Compound, Space group, System, Method, Result
ScAsSe, I4/mmm, -, DFT (PBEsol), lattice constant a 3.710 Å; lattice constant c 16.57 Å; density 5.789 g/cm³; mean distance to the nearest neighbour 2.705 Å
Al6As5Sb, P3m1, -3% biaxial strain in the (0001) plane, DFT (r2SCAN), lattice constant a 3.950 Å; lattice constant c 20.29 Å; density 3.988 g/cm³; mean distance to the nearest neighbour 2.444 Å; shortest distance from Al to its first shell of neighbours 2.432 Å; longest distance from Al to its first shell of neighbours 2.647 Å